Calculated properties

Task: estimate the B3LYP-D4/C-PCM with no outer waters result for [Pb(C$_4$H$_3$O$_6$)(H$_2$O)]− in water (distorted seesaw, singlet, ligand bound by 1 alcohol O, 1 alcohol OH and 1 carboxyl O, protonated at coordinated alcohol O; ligand, in any protonation state: L-tartrate).
Answer: Pb–ligand alcohol O bond length 2.244 Å, Pb–O(carboxyl) bond length 2.477 Å, Pb–OH (ligand alcohol) bond distance 2.602 Å and Pb–O(water) bond distance 2.683 Å